The etch step *RhCl2 + *Cl → RhCl3(g) (the Rh is an adatom, and takes Cl from the terrace) on Rh(111) with 4.0×10¹⁴ Cl/cm² on its terrace (cell area 0.99 nm²) was studied in rev-vdW-DF2//r2SCAN+rVV10 (remark: not checked against measurements; a higher saddle may lie on the way; its electronic state is in doubt; r2SCAN+rVV10's magnetism here may be an artefact; the open-shell product is less sure), where its overall barrier including desorption (largest rise from any state to a later one) equals 4.81 eV.

The reaction N-H* + Ta(NMe2)5 → N-Ta(NMe2)4* + HNMe2 (first ligand exchange) on β-Si3N4(0001) terminated with 6.0 NH2 and 6.0 NH groups per nm² (surface supercell of 1.50 nm²) was studied in r2SCAN+rVV10 (remark: this method missed its lab check on barriers; includes a rearrangement after desorption), where its overall energy barrier including desorption (largest rise from any state to a later one) equals 1.54 eV.

The etch step *AlBr + *Br → AlBr2(g) (the Al is an adatom, and takes Br from the terrace) on Al(111) with 3.6×10¹⁴ Br/cm² on its terrace (cell area 1.10 nm²) was studied in RPBE//r2SCAN+rVV10 (remark: not checked against measurements; another form of the site takes a further ligand with no barrier; the open-shell product is less sure; the saddle may be that of another motion), where its overall barrier including desorption (largest rise from any state to a later one) equals 1.44 eV.

H migration toward the Al/Ni-terminated (110) face of NiAl from just beneath it (from the preferred subsurface site in the top 2.15 Å to the preferred adsorption site, at 1.4 H atoms per nm²) was studied in RPBE on rescaled rev-vdW-DF2 geometries (remark: not checked against measurements), where its energy barrier for the entire pathway, neglecting zero-point vibrational energy equals 0.34 eV.

The reaction O-H* + SiH3(NiPr2) → O-SiH2(NiPr2)* + H2 (first ligand exchange) on a-SiO2 at a surface coverage of 4.1 OH/nm² (simulation cell of area 1.45 nm²) was studied in HSE06-D3(BJ)//r2SCAN+rVV10 with a ωB97M-V cluster correction (remark: r2SCAN+rVV10 missed its lab check on barriers; includes a rearrangement after desorption; one patch of a glass that a learned potential made), where its overall energy barrier including desorption (largest rise from any state to a subsequent one) equals 1.51 eV.

The etch step (*Si)SiH(OH)2 + H(g) → *Si• + SiH2(OH)2(g) (H• breaking the last Si-Si back bond) on Si(111) with a full layer of H, one on each top Si atom (cell area 1.15 nm²) was studied in HSE06-D3(BJ)//r2SCAN+rVV10 with a ωB97M-V cluster correction (remark: r2SCAN+rVV10 missed its lab check on barriers; no saddle was found; semilocal DFT tends to lower or remove radicals' barriers), where its overall barrier including desorption (largest rise from any state to a later one) equals 0.34 eV.

The etch step *Al + *OH + HF(g) → *Al-F + H2O(g) (HF turning OH into H2O; once the site has reacted with 1 HF) on clean (0001)-oriented α-Al2O3 slab (cell area 1.37 nm²) was studied in RPBE//r2SCAN+rVV10 (remark: not checked against measurements; a barrierless path may exist; a better way to the gas may need less; a higher saddle may lie on the way; a lower path may exist; a surface atom is also pulled from its site; the saddle covers only a later part of the step), where its overall barrier including desorption (largest rise from any state to a later one) equals 1.40 eV.

diffusion of subsurface N toward the Si-terminated ZrSi2(021) surface (axes c < a < b, 1.6 N atoms/nm², from its most stable site up to 2.58 Å deep to that on the surface) was studied in RPBE on rescaled rev-vdW-DF2 geometries (remark: not checked against measurements; a host atom moved far off its site), where its energy barrier for the entire pathway, neglecting zero-point vibrational energy equals 0.25 eV.

Within ωB97M-V//r2SCAN+rVV10, the etch step *Hf + *OH + HF(g) + NH3(g) → *Hf-F + H2O(g) + NH3(g) (HF turning OH into H2O, with NH3 as the proton's relay) on hydroxylated monoclinic HfO2(-111), with 2.3 terminal OH, 2.3 bridging OH and 2.3 H2O per nm² (1.31 nm² cell) (remark: not checked against measurements; a better way to the gas may need less; a higher saddle may lie on the way; the saddle covers only a later part of the step) is found to have an overall barrier including desorption (largest rise from any state to a later one) of 1.78 eV.

H penetration into Pt(111) (most weakly bound H adatom at a coverage of 14.8 atoms/nm² (7 per cell), the rest remaining adsorbed, from its most stable surface site to its most stable subsurface site within 2.15 Å of the surface) was studied in BEEF-vdW on rescaled rev-vdW-DF2 geometries (remark: not checked against measurements), where its energy barrier for the entire pathway, neglecting zero-point vibrational energy equals 0.82 eV.

diffusion of subsurface O toward the Al-terminated RuAl(100) surface (O areal density 1.4 nm⁻², from the energetically preferred site 2.15–4.3 Å below the surface to that in the top 2.15 Å) was studied in BEEF-vdW on rescaled rev-vdW-DF2 geometries (remark: not checked against measurements), where its energy barrier for the entire pathway, neglecting zero-point vibrational energy equals 1.89 eV.

The etch step *TaCl + *Cl → TaCl2(g) (the Ta is an adatom, and takes Cl from the terrace) on Ta(110) with 3.3×10¹⁴ Cl/cm² on its terrace (cell area 1.23 nm²) was studied in r2SCAN+rVV10 (remark: not checked against measurements; the open-shell product is less sure), where its overall barrier including desorption (largest rise from any state to a later one) equals 5.66 eV.

H penetration into Nb(110) (from the most stable adsorbed state of H to its most stable absorbed state at depth ≤ 2.15 Å, at 1.6 atoms/nm²) was studied in RPBE on rescaled rev-vdW-DF2 geometries, where its energy barrier for the entire pathway, neglecting zero-point vibrational energy equals 0.90 eV.

Within RPBE on rescaled rev-vdW-DF2 geometries, C migration toward the Co/Si-terminated (100) face of CoSi from just beneath it (from the preferred subsurface site in the top 2.15 Å to the preferred adsorption site, at 1.3 C atoms per nm²) (remark: not checked against measurements) is found to have an energy barrier for the entire pathway, neglecting zero-point vibrational energy of 0.00 eV.

Within rev-vdW-DF2, outward diffusion of N at the Mo(110) surface (1.8 N atoms/nm², from its most stable site up to 2.15 Å deep to that on the surface) is found to have an energy barrier for the entire pathway, neglecting zero-point vibrational energy of 0.31 eV, a ZPE(TS) − ZPE(IS) of -0.02 eV and a kinetic prefactor (300 °C) of 6.3e+12 s⁻¹.

Within rev-vdW-DF2, outward diffusion of O at the Al-terminated γ-TiAl(110) surface (indices of the four-atom cell, 1.5 O atoms/nm², from its most stable site up to 2.15 Å deep to that on the surface) (remark: not checked against measurements) is found to have an energy barrier for the entire pathway, neglecting zero-point vibrational energy of 1.08 eV, a ZPE(TS) − ZPE(IS) of -0.02 eV and a kinetic prefactor (300 °C) of 6.9e+12 s⁻¹.

Within RPBE on rescaled rev-vdW-DF2 geometries, inward diffusion of H at the ferromagnetic Ni(111) surface (from the most stable adsorbed state of H to its most stable absorbed state at depth ≤ 2.15 Å, at 2.1 atoms/nm²) is found to have an energy barrier for the entire pathway, neglecting zero-point vibrational energy of 0.73 eV.

Within RPBE on rescaled rev-vdW-DF2 geometries, outward hopping of H atoms at the stepped (10-15) facet of Ru (from the preferred subsurface site in the top 2.15 Å to the preferred adsorption site, at 1.0 H atoms per nm²) is found to have an energy barrier for the entire pathway, neglecting zero-point vibrational energy of 0.25 eV.

Within RPBE//r2SCAN+rVV10, the etch step *IrBr2 + *Br → IrBr3(g) (the Ir is an adatom, and takes Br from the terrace) on Ir(111) with 3.9×10¹⁴ Br/cm² on its terrace (cell area 1.02 nm²) (remark: not checked against measurements; a higher saddle may lie on the way; its electronic state is in doubt; the open-shell product is less sure; the saddle may be that of another motion) is found to have an overall barrier including desorption (largest rise from any state to a later one) of 2.65 eV.

Within r2SCAN+rVV10 on rescaled rev-vdW-DF2 geometries, inward hopping of H at the Si termination of tetragonal MoSi2(112) (1.2 H/nm², most stable site at depth ≤ 2.15 Å → most stable site at 2.15–4.3 Å depth) (remark: not checked against measurements) is found to have an energy barrier for the entire pathway, neglecting zero-point vibrational energy of 0.31 eV.

outward diffusion of O at the Al/Sc-terminated Al3Sc(111) surface (the most weakly bound atom of an adsorbed layer of 4.6 O atoms/nm² (4 per cell), with the others left on the surface, from its most stable site 2.15 to 4.3 Å deep to that up to 2.15 Å deep) was studied in RPBE on rescaled rev-vdW-DF2 geometries (remark: not checked against measurements; a lower route may have been missed), where its energy barrier for the entire pathway, neglecting zero-point vibrational energy equals 0.33 eV.

Within HSE06-D3(BJ)//r2SCAN+rVV10, the reaction Mg(C5H5)2(g) + H* → MgC5H5* + C5H6(g) (exchange with a surface group; the molecule's C atom bonds to the surface group's H atom, and the rest of the molecule stays on the surface) at a surface N atom on AlN(000-1):H (3/4 ML H, 1.00 nm² supercell) (remark: not checked against measurements; crowded by its periodic images; includes a rearrangement after desorption) is found to have an overall energy barrier including desorption (largest rise from any state to a later one) of 1.57 eV.

The reaction O-H* + Zr(NEtMe)4 → O-Zr(NEtMe)3* + HNEtMe (first ligand exchange) on hydroxylated monoclinic ZrO2(001), with 7.5 bridging OH per nm² (1.07 nm² cell) was studied in RPBE//r2SCAN+rVV10 (remark: r2SCAN+rVV10 missed its lab check on barriers), where its overall energy barrier including desorption (largest rise from any state to a later one) equals 1.69 eV.

diffusion of subsurface O toward the Si-terminated IrSi(011) surface (axes b < a < c, 1.3 O atoms/nm², from its most stable site up to 2.15 Å deep to that on the surface) was studied in rev-vdW-DF2 (remark: not checked against measurements), where its energy barrier for the entire pathway, neglecting zero-point vibrational energy equals 0.80 eV, its ZPE(TS) − ZPE(IS) equals -0.03 eV and its kinetic prefactor (300 °C) equals 7e+12 s⁻¹.